Computed values

compound & system & theory & remark & gallium-69 contact hyperfine constant [MHz] & anisotropic part (A∥ − a$_{iso}$)/2 of the ⁶⁹Ga hyperfine interaction [MHz] \\
\hline
monoclinic gallium sesquioxide & zinc–iron defect pair (Zn$_{Ga}$–Fe$_{Ga}$), charge -1, spin 5/2, on the Ga site with 4 O at a mean 1.84 Å and the Ga site with 6 O at a mean 2.00 Å, about C1 symmetry, nucleus: Ga with 6 O at 1.89 to 2.09 Å, 3.02 Å from the atom with the most spin & DD-PBE0 on HSE06 geometries & the isotropic part lacks core polarization & 7.38 & 0.85 \\